Calculated properties

GGA-PBE predicts that the (110) surface of Heusler LuCu2In [Fm-3m] (4.6 Å film) has a γ_surf of 1.17 J m-2.